NiCo4V3Si4 (space group Pm, monoclinic) by WC → net magnetic moment μ 0.15 Bohr magnetons per atom
Ti2WHfO8 (space group Cmm2, orthorhombic) by PBEsol → net magnetic moment μ 0.14 Bohr magnetons per atom
VSn2Se6, two-dimensional (2D) nanosheet, +1.5% equibiaxial in-plane strain by r²SCAN → net magnetic moment μ 0.13 Bohr magnetons per atom
PtCoFe2B2 (space group Fmm2, orthorhombic) by r²SCAN → net magnetic moment μ 1.05 Bohr magnetons per atom
MnPSe3 (space group R-3, rhombohedral), at 4 GPa by HSE06 → net magnetic moment μ 0.00 Bohr magnetons per atom
AlCoTlF6 (space group P321, trigonal) by PBE+U → net magnetic moment μ 0.33 Bohr magnetons per atom
cubic Co3O4, ε_biax = -2.25% in the (111) plane by PBEsol (remark: not the ground state) → net magnetic moment μ 0.43 Bohr magnetons per atom
VHfO4 (space group P-4m2, tetragonal) by HSE06 → net magnetic moment μ 0.17 Bohr magnetons per atom
BiCoSbTe4, two-dimensional (2D) nanosheet by PBE → net magnetic moment μ 0.15 Bohr magnetons per atom
NiCo3 (space group Pm-3m) by PBEsol → net magnetic moment μ 1.39 Bohr magnetons per atom
Li2MnCl4 (space group Fmmm), +3% biaxial strain in the (001) plane, other dimensions held by PBEsol → net magnetic moment μ 0.00 Bohr magnetons per atom
MnZn3Fe8O16 (space group P-4m2) by PBE+U → net magnetic moment μ 1.25 Bohr magnetons per atom